Computed values

r2SCAN+rVV10 gives a C atom (bonded to H, 2 C and Ru; one of 5 alike) of intact adsorbed RuCpEt(CO)2 on OH-terminated amorphous Al2O3 (7.2 OH nm⁻²) (adsorption density 0.90 nm⁻²) (remark: one small patch, and a learned potential made the glass; the surface is metastable, as it has a lower form) a length of the C–H bond of 1.08 Å, a C-C bond distance of 1.43 Å, a length of the C–Ru bond of 2.28 Å and a height above the topmost non-hydrogen atom of the adsorbate-free surface of 2.2 Å. r2SCAN+rVV10 predicts that a C atom (bonded to 3 H and Si; one of 3 alike) of intact adsorbed SiMe3(NEt2) on dried a-SiO2 with strained, exposed Si atoms and 1.4 free OH groups per nm² (adsorption density 0.69 nm⁻²) (remark: one small patch, and a learned potential made the glass; the surface is metastable, as it has a lower form) has a length of the C–H bond of 1.09 Å, a length of the C–Si bond of 1.86 Å and a height above the topmost non-hydrogen atom of the adsorbate-free surface of 1.5 Å. r2SCAN+rVV10 gives a C atom (in CH3; bonded to 3 H, and to Ga of the surface) of reacted SiMe3Cl (split into C2H6ClSi (on Ga and N) and CH3 (on Ga)) on bare GaN (10-10) substrate (adsorption density 1.01 nm⁻²) (remark: other products may be lower) a length of the C–H bond of 1.09 Å, an adsorbate–surface C–Ga bond length of 1.98 Å and a height above the topmost non-hydrogen atom of the adsorbate-free surface of 2.0 Å. r2SCAN+rVV10 predicts that a C atom (bonded to H and 2 C, and to Ni of the surface; one of 2 alike) of intact adsorbed thiophene on bare NiAl (110) substrate (adsorption density 1.08 nm⁻²) has a length of the C–H bond of 1.09 Å, a d_min(C–C) of 1.41 Å, a maximum C–C bond length of 1.48 Å, an adsorbate–surface C–Ni bond length of 2.09 Å and a height above the topmost non-hydrogen atom of the adsorbate-free surface of 1.9 Å.